Calculated properties

gaseous MoCpMe2⁻, triplet, anion of: (cyclopentadienyl)dimethylmolybdenum
functional: ωB97M-V//ωB97X-D3(BJ)
remark: the singlet is spin-contaminated, so the true gap may differ much; a ground state's spin is unsure
relative electronic energy of the singlet (triplet = 0): 0.20 eV

gaseous Sn(NH2)3, name: triamidotin
functional: ωB97M-V//ωB97X-D3(BJ)
remark: a structure keeps a stray imaginary mode
energy of the optimised cation relative to the vertically ionised molecule: -0.98 eV

oxygen interstitial (O_i) in low-density amorphous InGaZnO4, density 5.24 g/cc, at a site where it rests at charge 0 as a peroxide ion, with O bonded to Ga at 1.87 Å, Zn at 2.11 Å, and O bonded to Ga at 1.91 Å, In at 2.54 Å
functional: DFT-r2SCAN
remark: a learned potential made the glass; not checked against measurements, and a related check on crystals missed; the RPA puts such levels lower in energy; one site in one model
(0/2-) charge transition level below the CBM: 0.85 eV

a-Si3N4 surface bearing 4.3 NH2 groups and 4.3 NH groups per nm², reaction Ru(dmbd)(CO)3 → RuC9H10O3(NH2)* (in which the surface's Si-N bond parts, with what it took from the surface in brackets; Ru(dmbd)(CO)3 = tricarbonyl(2,3-dimethylbutadiene)ruthenium), 1.16 nm² cell, gas at 10 Pa
functional: transition-state theory on ωB97M-V//r2SCAN+rVV10
remark: r2SCAN+rVV10 missed its lab check on sticking probabilities; its edge-sharing tetrahedra may be unusually reactive; one patch of a glass that a learned potential made; the product can fall back, so it assumes a further step that takes 1 s; the slab has a lower form; with estimated vibrations
log10 of the net rate per site in s⁻¹ at 150 °C, ignoring competing reactions: -17.0
log10 of the net rate per site in s⁻¹ at 250 °C, ignoring competing reactions: -14.3
log10 of the net rate per site in s⁻¹ at 350 °C, ignoring competing reactions: -12.8
log10 of the net rate per site in s⁻¹ at 450 °C, ignoring competing reactions: -12.9

aqueous oxidation of the Si-Ge bond of SiH-Ge at a corner of a ten-atom cage cut from silicon and capped with H, as on a (111) face, with Si elsewhere (a cluster model of SiGe) by HO2⁻, 3 further explicit waters, etchant at 1 mol/L, multistep oxidation
functional: r2SCAN-D4/SMD//B3LYP-D4
remark: this method missed its lab check; ωB97M-V's barriers for Ge and SiGe are far above those from measured etch rates
Gibbs free energy of activation ΔG‡ at 25 °C for the greatest climb from the reactants or any previously reached minimum: 35.1 kJ/mol
log₁₀(k_TST/s⁻¹) per bond (25 °C, [etchant] = 1 M): 6.6

clean W(110), surface W atom (bonded to H and 10 W, and to 2 B of the adsorbate; 0.1 Å above the adsorbate-free surface's top heavy atom) beside reacted B2H6 (split into BH3 (on W), BH2 (on W) and H (on W)), coverage 0.88 per nm²
functional: PBEsol ΔSCF on r2SCAN+rVV10 geometries
remark: its lab check passed, but had no case like this; other products may be lower
tungsten 4f7/2 electron binding energy below the Fermi level after calibration against a single experimental peak: 31.36 eV
W 4f7/2 CLS relative to the substrate component: -0.03 eV

ZnO (P63mc) with Hf on 2.08% of the Zn sites (8.8×10²⁰ cm⁻³), periodic array of neutral dopants, at the undoped r2SCAN lattice, no spin-orbit coupling
functional: HSE06 on r2SCAN geometries
remark: not checked against measurements
impurity scattering potential for electrons (rms matrix element times cell volume) at q = 0.60 Å⁻¹ and 1.05 eV from the conduction band edge: 36 eV Å³

interstitial hydrogen close to the interface between Al2O3 and Al0.25Ga0.75N(0001), 1.4 Å into the amorphous Al2O3 from interface 1, the Ga face, (0001), of Al0.25Ga0.75N against Al2O3, bonded to 1 H at charge +1, bonded to 1 Al + 1 Ga at charge -1
functional: HISS
remark: one site in one model; shallow levels aren't counted; the defect moves or rebonds away from this site; its depth differs with its charge
equilibrium charge state with EF = E_VBM of Al0.25Ga0.75N: 1 e
stable charge state at the CBM of Al0.25Ga0.75N: -1 e

substitutional Si on Al sites at the Σ3 (112)[1-10] STGB in CsCl-structured RuAl, 2.29 solute atoms per nm²
functional: r2SCAN + Landauer transport
remark: this method missed its lab check on pure metals' clean boundaries; the solute hardly binds there; the solute's site lies off the boundary plane; may not be converged
solute-induced increase in specific grain boundary resistance: 0.017 fΩ m²
RA product: 0.673 fΩ m²
1 − T̄ (T̄ = mean electron transmission probability): 47.9 %
ballistic Landauer conductance per unit area: 0.7123 ×10¹⁵ S/m²

dissociative electron attachment to gas-phase NH2I yielding H⁻ and NHI
functional: B2GP-PLYP-D3(BJ)//ωB97X-D3(BJ)
remark: not checked against measurements
minimum energy thermochemically required for the reaction at 0 K: 3.47 eV

aqueous oxidation of the Si-C bond of SiF3-CH3 (a cluster model of a low-k organosilicate) by H2O2 with F⁻, 3 further explicit waters, etchant at 1 mol/L, its parts already together, multistep oxidation
functional: ωB97M-V/C-PCM//B3LYP-D4
remark: this method missed its lab check
reactant-complex free energy at 25 °C, referenced to the free reactants: 30.2 kJ/mol
Gibbs energy of activation for TS1 measured from the separated reactants (Si-O formation and H transfer, 25 °C): 36.0 kJ/mol
G(adduct intermediate) − G(separated reactants) at 25 °C: 25.8 kJ/mol
ΔG(separated reactants → product complex) at 25 °C: -358.9 kJ/mol

the gas-phase dissociative ionization e⁻ + Mo(iPrCp)H → Mo(iPrCp)⁺ (rearranged) + H + 2 e⁻
functional: ωB97M-V//ωB97X-D3(BJ)
remark: not checked against measurements; a ground state's spin is unsure
minimum energy thermochemically required for the reaction at 0 K: 8.63 eV